crystal & symmetry & system & method & remark & result \\
\hline
Si$_{4}$C$_{3}$Ge & Pm & +2% biaxial strain in the (001) plane, other dimensions held & PET-MAD-S 1.6 (machine-learned potential) & - & ΔE vs. the undeformed cell 12.59 meV per atom; average in-plane stress (σ$_{xx}$ + σ$_{yy}$)/2 (tensile > 0) 7.658 GPa \\
CoNi$_{7}$Al$_{8}$ & Pmmm & +1% biaxial strain in the (001) plane, other dimensions held & MACE-MPA-0 (machine-learned potential) & - & ΔE vs. the undeformed cell 2.674 meV per atom; average in-plane stress (σ$_{xx}$ + σ$_{yy}$)/2 (tensile > 0) 3.487 GPa \\
Mg$_{3}$Zn$_{3}$S$_{5}$Se & P3m1 & -2.25% uniaxial strain along [11-20], other dimensions held & PET-MAD-S 1.6 (machine-learned potential) & - & ΔE vs. the undeformed cell 3.484 meV per atom; longitudinal stress in uniaxial tension (+) or compression (−) -2.340 GPa \\
HfPtSe$_{4}$ & C2/m & +1% biaxial strain in the (100) plane & vdW-DF-C09 & - & ΔE vs. the undeformed cell 1.390 meV per atom; average in-plane stress (σ$_{xx}$ + σ$_{yy}$)/2 (tensile > 0) 1.052 GPa \\
AgTaO$_{3}$ & R$\bar{3}$c & +4.5% uniaxial strain along [1-100] & r²SCAN+rVV10 & - & ΔE vs. the undeformed cell 5.604 meV per atom; longitudinal stress in uniaxial tension (+) or compression (−) 5.708 GPa \\
NaIO$_{2}$F$_{2}$ & Cmcm & -1.2% biaxial strain in the (010) plane & PET-MAD-S 1.6 (machine-learned potential) & - & ΔE vs. the undeformed cell 1.447 meV per atom; average in-plane stress (σ$_{xx}$ + σ$_{yy}$)/2 (tensile > 0) -1.294 GPa \\
PtNiGeSi & Pm & -1.5% biaxial strain in the (001) plane & PET-OMat-S (machine-learned potential) & - & ΔE vs. the undeformed cell 4.691 meV per atom; average in-plane stress (σ$_{xx}$ + σ$_{yy}$)/2 (tensile > 0) -3.517 GPa \\
PtCoSi$_{2}$ & Pmc2$_{1}$ & +2.4% uniaxial strain along [100], other dimensions held & DFT-PBE & doubtful & ΔE vs. the undeformed cell 5.438 meV per atom \\
ordered Si$_{0.5}$Sn$_{0.5}$ & R$\bar{3}$m & +2% biaxial strain in the (11-20) plane & GFN1-xTB (tight binding) & - & ΔE vs. the undeformed cell 6.770 meV per atom; average in-plane stress (σ$_{xx}$ + σ$_{yy}$)/2 (tensile > 0) 1.892 GPa \\
ordered Sn$_{0.25}$Si$_{0.75}$C & P$\bar{4}$3m & -0.5% uniaxial strain along [111] & DFT-PBEsol & - & ΔE vs. the undeformed cell 0.407 meV per atom; longitudinal stress in uniaxial tension (+) or compression (−) -2.171 GPa \\
In$_{5}$AlP$_{6}$ & Cm & -3% uniaxial strain along [001], other dimensions held & MACE-MPA-0 (machine-learned potential) & - & ΔE vs. the undeformed cell 9.264 meV per atom; longitudinal stress in uniaxial tension (+) or compression (−) -3.955 GPa \\
SrZrO3 & Pnma & -3% uniaxial strain along [010] & DFT-PBEsol & - & ΔE vs. the undeformed cell 9.858 meV per atom; longitudinal stress in uniaxial tension (+) or compression (−) -7.759 GPa \\
wurtzite HgTe & P6$_{3}$mc & +2.4% biaxial strain in the (11-20) plane & DFT-PBE & - & ΔE vs. the undeformed cell 7.080 meV per atom; average in-plane stress (σ$_{xx}$ + σ$_{yy}$)/2 (tensile > 0) 1.292 GPa \\
InSbSe$_{2}$Te & R3m & +2% biaxial strain in the (0001) plane & PBEsol+D3(BJ) & - & ΔE vs. the undeformed cell 4.733 meV per atom; average in-plane stress (σ$_{xx}$ + σ$_{yy}$)/2 (tensile > 0) 1.509 GPa \\
B31 NiSi & - & +1% biaxial strain in the (001) plane & PET-OMat-S (machine-learned potential) & - & ΔE vs. the undeformed cell 1.828 meV per atom; average in-plane stress (σ$_{xx}$ + σ$_{yy}$)/2 (tensile > 0) 2.236 GPa \\
Ba2ZrTiO6 & P4/mmm & +1% uniaxial strain along [110] & DFT-PBEsol & - & ΔE vs. the undeformed cell 1.048 meV per atom; longitudinal stress in uniaxial tension (+) or compression (−) 2.641 GPa \\